First-principles data

Compound; Space group; System; Method; Result
Nb3Mo2; I4/mmm; Fe substituting for Mo, 1 in 10; DFT-PBEsol; N(E) within ~0.4 eV of E_F 0.699 states/eV per atom
Mn2AgAl3; No. 123; neutral antisite aluminum on the manganese sublattice, 24-atom supercell; DFT-PBEsol; "N(E) within ~0.4 eV of E_F 0.507 states/eV per atom; near-E_F spin polarization -30.21 %; total spin moment per cell 13.83 μ_B; max. atomic spin moment m_s 2.176 μ_B"
HfTi4NbN6; Pm; neutral N vacancy (next to 1 Nb and 5 Ti), 24-atom cell; hybrid DFT (HSE06); N(E) within ~0.4 eV of E_F 0.329 states/eV per atom
TaNb2N3; No. 164; substitutional zirconium on the niobium site (site 1 of 2), 1/16 substitution; DFT (r2SCAN); N(E) within ~0.4 eV of E_F 0.207 states/eV per atom
Zr2Ti3NbN6; No. 6; neutral zirconium vacancy defect (site 2 of 2), 24-atom supercell; OFR2; N(E) within ~0.4 eV of E_F 0.365 states/eV per atom
Y2AlCo3; R-3m; -; DFT (LDA); N(E) within ~0.4 eV of E_F 1.148 states/eV per atom
Ti2Nb2GaC3; P63/mmc; Zr substituting for Ti, 8.33% Zr; hybrid DFT (HSE06); N(E) within ~0.4 eV of E_F 0.362 states/eV per atom
Si11C; No. 156; -; AM05; N(E) within ~0.4 eV of E_F 0.078 states/eV per atom